First-principles data

compound, symmetry, system, functional, remark, result
Sc3Te4, Pbam, "neutral Te vacancy (4-fold site), 28-atom cell", DFT (r2SCAN), -, mean radial displacement of the defect's first coordination shell (positive outward) 0.033 Å; maximum atomic displacement in the host lattice 0.059 Å
rhombohedral Zn₃RuZr₂, R3̄m, "neutral Zr_Ru, 24-atom supercell", DFT (r2SCAN), -, mean radial displacement of the defect's first coordination shell (positive outward) 0.058 Å; maximum atomic displacement in the host lattice 0.101 Å
trigonal Fe₈Mo₃Sc, P3m1, "neutral V_Mo (next to 12 Fe, 3 Mo and 1 Sc), 36-atom supercell", DFT (r2SCAN), doubtful, mean radial displacement of the defect's first coordination shell (positive outward) -0.009 Å; maximum atomic displacement in the host lattice 0.109 Å
monoclinic BiY₄AsTe₂, P2/m, "neutral V_As, 32-atom supercell", DFT (r2SCAN), -, mean radial displacement of the defect's first coordination shell (positive outward) 0.131 Å; maximum atomic displacement in the host lattice 0.164 Å
tetragonal Ni₄Y₂Ge₃Si, P4̄m2, "neutral Ge_Ni (site 1 of 3), 30-atom supercell", DFT (r2SCAN), -, mean radial displacement of the defect's first coordination shell (positive outward) 0.151 Å; maximum atomic displacement in the host lattice 0.151 Å
monoclinic Eu₂SiS₄, P2₁/m, "neutral Si_S (site 1 of 3), 28-atom supercell", DFT (PBEsol), -, mean radial displacement of the defect's first coordination shell (positive outward) -0.042 Å; maximum atomic displacement in the host lattice 0.173 Å
tetragonal AgPt₂Mo, P4/mmm, "neutral Ag_Mo, 32-atom supercell", DFT (r2SCAN), -, mean radial displacement of the defect's first coordination shell (positive outward) 0.033 Å; maximum atomic displacement in the host lattice 0.060 Å
tetragonal NbTi₂Si₂, P4/mbm, "neutral V_Nb, 30-atom supercell", DFT (r2SCAN), -, mean radial displacement of the defect's first coordination shell (positive outward) -0.035 Å; maximum atomic displacement in the host lattice 0.044 Å
hexagonal Hf₃SrN₄, P6₃/mmc, "neutral V_N (3-fold site), 48-atom supercell", DFT (r2SCAN), -, mean radial displacement of the defect's first coordination shell (positive outward) 0.099 Å; maximum atomic displacement in the host lattice 0.100 Å
tetragonal Pd₆NbSc, P4/mmm, "neutral V_Nb, 32-atom supercell", DFT (r2SCAN), -, mean radial displacement of the defect's first coordination shell (positive outward) 0.011 Å; maximum atomic displacement in the host lattice 0.033 Å
inverse spinel Mn₂NiO₄, Imma, "neutral V_O (next to 2 Mn and 2 Ni), 28-atom supercell", DFT (r2SCAN), -, mean radial displacement of the defect's first coordination shell (positive outward) -0.079 Å; maximum atomic displacement in the host lattice 0.210 Å
Sc2HfS4, Cmmm, "neutral Sc vacancy, 28-atom cell", DFT (r2SCAN), -, mean radial displacement of the defect's first coordination shell (positive outward) 0.028 Å; maximum atomic displacement in the host lattice 0.072 Å
cubic Ni₆BSn₂, Fm3̄m, "neutral B_Ni, 36-atom supercell", DFT (r2SCAN), -, mean radial displacement of the defect's first coordination shell (positive outward) -0.904 Å; maximum atomic displacement in the host lattice 0.904 Å
monoclinic H₂Ti₆O₁₃, C2/m, "neutral V_O (site 4 of 7), 42-atom supercell", DFT (r2SCAN), -, mean radial displacement of the defect's first coordination shell (positive outward) 0.409 Å; maximum atomic displacement in the host lattice 0.480 Å
Hf2CrRh, P4/mmm, "neutral Hf vacancy, 32-atom cell", DFT (r2SCAN), -, mean radial displacement of the defect's first coordination shell (positive outward) 0.008 Å; maximum atomic displacement in the host lattice 0.104 Å
trigonal Cd₂PbSTe₂, P3m1, "neutral V_Cd (next to 4 Te), 24-atom supercell", DFT (r2SCAN), -, mean radial displacement of the defect's first coordination shell (positive outward) -0.177 Å; maximum atomic displacement in the host lattice 0.249 Å
tetragonal Al₃Ru₄B₂, P4/mmm, "neutral V_Al (next to 4 Al, 2 B and 8 Ru), 36-atom supercell", DFT (r2SCAN), -, mean radial displacement of the defect's first coordination shell (positive outward) -0.024 Å; maximum atomic displacement in the host lattice 0.260 Å
trigonal V₈Ta₃Hf, P3m1, "neutral Vac_Ta (next to 1 Hf, 3 Ta and 12 V), 36-atom supercell", DFT (r2SCAN), -, mean radial displacement of the defect's first coordination shell (positive outward) 0.050 Å; maximum atomic displacement in the host lattice 0.089 Å
AgSbTe2, P-3m1, "neutral Ag-on-Sb antisite (site 2 of 2), 36-atom cell", DFT (r2SCAN), -, mean radial displacement of the defect's first coordination shell (positive outward) -0.038 Å; maximum atomic displacement in the host lattice 0.286 Å
monoclinic BaH₂O₇Br₂, C2/c, "neutral V_Br, 24-atom supercell", DFT (r2SCAN), -, mean radial displacement of the defect's first coordination shell (positive outward) -0.591 Å; maximum atomic displacement in the host lattice 1.650 Å
tetragonal PtRhYSi₂, I4̄m2, "neutral V_Rh, 25-atom supercell", DFT (r2SCAN), -, mean radial displacement of the defect's first coordination shell (positive outward) -0.104 Å; maximum atomic displacement in the host lattice 0.104 Å
monoclinic Sn₂OF₂, C2/m, "neutral V_O, 30-atom supercell", r²SCAN+rVV10, -, mean radial displacement of the defect's first coordination shell (positive outward) -0.196 Å; maximum atomic displacement in the host lattice 0.337 Å
tetragonal HgCuAgGeTe₄, I4̄, "neutral Ge_Ag, 32-atom supercell", DFT (r2SCAN), -, mean radial displacement of the defect's first coordination shell (positive outward) 0.113 Å; maximum atomic displacement in the host lattice 0.336 Å
tetragonal AgCoTi₄, P4/mmm, "neutral Ag_Co, 24-atom supercell", DFT (r2SCAN), -, mean radial displacement of the defect's first coordination shell (positive outward) 0.101 Å; maximum atomic displacement in the host lattice 0.105 Å
tetragonal Ga₂Ag₂Ca, P4/nmm, "neutral V_Ga (4-fold site), 30-atom supercell", DFT (r2SCAN), -, mean radial displacement of the defect's first coordination shell (positive outward) -0.189 Å; maximum atomic displacement in the host lattice 0.230 Å
tetragonal BiIn₂Pt₉, P4/mmm, "neutral Bi_In, 24-atom supercell", DFT (r2SCAN), -, mean radial displacement of the defect's first coordination shell (positive outward) 0.036 Å; maximum atomic displacement in the host lattice 0.085 Å
Pb4S3Te, Cm, "neutral S vacancy (6-fold site), 32-atom cell", r²SCAN+rVV10, -, mean radial displacement of the defect's first coordination shell (positive outward) -0.064 Å; maximum atomic displacement in the host lattice 0.522 Å
tetragonal SnRh₄Sc₅, P4/mmm, "neutral Rh_Sc (site 3 of 3), 40-atom supercell", DFT (r2SCAN), -, mean radial displacement of the defect's first coordination shell (positive outward) -0.017 Å; maximum atomic displacement in the host lattice 0.156 Å
tetragonal Ni₂PdRhGe₂, P4mm, "neutral V_Rh, 24-atom supercell", DFT (r2SCAN), -, mean radial displacement of the defect's first coordination shell (positive outward) -0.007 Å; maximum atomic displacement in the host lattice 0.037 Å
monoclinic AlGa₂N₃, Pm, "neutral V_N (site 4 of 6), 48-atom supercell", hybrid DFT (HSE06), -, mean radial displacement of the defect's first coordination shell (positive outward) -0.015 Å; maximum atomic displacement in the host lattice 0.056 Å
rhombohedral SnGaRu₂Sc₄, R3̄m, "neutral V_Sn, 32-atom supercell", DFT (r2SCAN), doubtful: the result may have an error that comes from the set-up or the analysis, mean radial displacement of the defect's first coordination shell (positive outward) -0.085 Å
MgScPdNi, F-43m, "neutral Sc-on-Mg antisite, 32-atom cell", DFT (r2SCAN), -, mean radial displacement of the defect's first coordination shell (positive outward) -0.024 Å; maximum atomic displacement in the host lattice 0.041 Å